compound; symmetry; case; method; remark; result
YPdGe; Imm2, no. 44; r²SCAN geometry, a < c < b setting; r²SCAN + Boltzmann transport with a constant relaxation time; "this method missed its lab check on Hall coefficients for a constant mean free path; so anisotropic that a polycrystal's value can lie far from the mean"; "low-field ordinary Hall constant at 295 K for a field applied along the a direction (positive if hole-like) 6.08 ×10⁻¹⁰ m³/C; low-field Hall coefficient R_0 for H ∥ b at T = 295 K 14.6 ×10⁻¹⁰ m³/C; ordinary Hall coefficient R_0 in the low-field limit (T = 295 K, H ∥ c, negative for electrons) 10.6 ×10⁻¹⁰ m³/C; ordinary R_H at 295 K (low-field limit, directional average, negative if electron-like) 10.4 ×10⁻¹⁰ m³/C"
SiMe(OMe)3 adsorbed on hydroxylated α-Al2O3(0001), with 15.3 bridging OH per nm²; -; not dissociated, surface concentration 0.73E14 cm-2; rev-vdW-DF2//r²SCAN+rVV10; not checked against measurements; E_slab+ads − E_slab − E_ads,free -0.78 eV
amorphous SiO2 with a surface Si-CH3 density of 4.1 nm⁻²; -; etch step (*O)2Si(CH3)2 + HF(g) + NH3(g) → (*O)2SiF(CH3) + CH4(g) + NH3(g) (HF replacing CH3, with NH3 as the proton's relay), cleavage of the 1.84 Å bond of the Si initially coordinated by O at 1.64 and 1.65 Å and C at 1.84 and 1.85 Å, cell area 1.45 nm²; r²SCAN+rVV10; "not checked against measurements; one patch of a glass that a learned potential made; one site of one small amorphous model"; "total adsorption energy of the two co-adsorbed reactants (negative for exothermic adsorption) -1.14 eV; overall reaction energy at the best site identified (reactants and products both separated) -2.34 eV"
B3 aluminum arsenide; -; iron interstitial (Fe_i), neutral defect with 2 unpaired electrons, concentration 1 × 10²⁰ cm⁻³; PBEsol (partly with r²SCAN force constants) + T-matrix and Boltzmann transport; "the same calculation in r2SCAN missed its lab check; leaves out scattering by the defect's spin or reorientation"; "average phonon-defect relaxation rate 1/τ at 0.5 THz, force-constant change only 0.016 ns⁻¹; average phonon-defect relaxation rate 1/τ at 1 THz, force-constant change only 0.30 ns⁻¹; average phonon-defect relaxation rate 1/τ at 1.5 THz, force-constant change only 2.0 ns⁻¹; average phonon-defect relaxation rate 1/τ at 2 THz, force-constant change only 11 ns⁻¹; average phonon-defect relaxation rate 1/τ at 3 THz, force-constant change only 30 ns⁻¹; average phonon-defect relaxation rate 1/τ at 4 THz, force-constant change only 38 ns⁻¹"
amorphous phase of In-Ga-Zn-O with 5:1:6 cation stoichiometry; -; In atom (bonded to 5 O at 2.09 to 2.22 Å), quenched sample no. 2, free of defects; LAK on r²SCAN geometries; "such values missed their lab check, which had only other elements; a learned potential made the glass; the sign means little, as η is near 1"; ¹¹⁵In NQCC (C_Q) -145 MHz
dissociative electron ionisation of isolated W(N2) (products: W, N2⁺, 2 e⁻); -; -; PBE0-D3(BJ)//ωB97X-D3(BJ); "not checked against measurements; includes a large, rough spin-orbit shift; a ground state's spin is unsure"; thermodynamic energy threshold E_thr at 0 K 16.26 eV
cyclo[CCHCCHCH] adsorbed on N-terminated ε-TaN(10-11); -; -; r²SCAN+rVV10//rev-vdW-DF2; the same calculation in rev-vdW-DF2 missed its lab check; ΔE_form (ref. CH4(g) and H2(g)) 5.61 eV
vacancy on an O site in an Mo(110)/a-Al2O3/Mo(110) stack enriched by 6.2 O atoms per square nanometre; -; 1.2 Å from the outermost electrode layer at interface 1, site with 1 Al + 3 Mo nearest neighbours, areal density 8.9×10¹³ cm⁻²; hybrid DFT (HSE06); one site in one model; number of electrons transferred from the defect to the electrode (Bader) 1.09
bare W(110) surface; -; "reaction MoO2Cl2 → MoO2Cl* + Cl* at a full inhibitor layer of butylphosphonic acid (bound by BuPO3H2 → PC4H10O3* + ½ H2; 5.4 per nm²), in-plane cell area 1.48 nm²"; rev-vdW-DF2//r²SCAN+rVV10; "not checked against measurements; a product has no bond to the surface, and might desorb; includes a rearrangement of the surface; the inhibitors move aside, over an unknown barrier"; energy of the adsorbed products relative to the separated reactants -0.56 eV
interstitial O2 in a-InGaZnO with In:Ga:Zn = 2:1:2; -; averaged over sites adjacent to voids, E_F at the CBM, relative to O2 gas; HSE06 (relaxed in HSE06); "a learned potential made the glass; not checked against measurements, and a related check on crystals missed; without dispersion"; "E_f (q = 0) 1.17 eV; E_f (q = -1) 0.54 eV; E_f (q = -2) 0.28 eV"
gas-phase ion-pair dissociation e⁻ + SbF2Cl → SbFCl⁺ + F⁻ + e⁻; -; -; PBE0-D3(BJ)//ωB97X-D3(BJ); not checked against measurements; thermodynamic energy threshold E_thr at 0 K 9.92 eV
the gas-phase dissociation HSCH2CH2SH⁻ (in loosely held pieces) → HSCH2CH2S + H⁻; -; parent molecule: 1,2-ethanedithiol; ωB97M-V//ωB97X-D3(BJ); "not checked against measurements; the ion is at best metastable"; reaction energy for dissociation at 0 K 2.64 eV